Calculated properties

When SrLa5As6 (space group C2/m) is calculated with r2SCAN+rVV10, the nearest neighbours (La–As) is 3.03 Å and the nearest neighbours (Sr–As) is 3.16 Å.